Simulation summary

When Fe₂LaCaC₂ (No. 74) is calculated with WC, the volume per atom is 16.1 Å3/atom.

We ran PET-OMat-S (machine-learned potential) on Al₃InSb₃As (No. 160) and found that its volume per atom is 29.9 Å3/atom.

We ran r2SCAN+rVV10 on Zr₃SnSTe₇ (No. 156) and found that its volume per atom is 30.5 Å3/atom.

When ScInO₂ (No. 166) is calculated with HSE06, the volume per atom is 15.2 Å3/atom.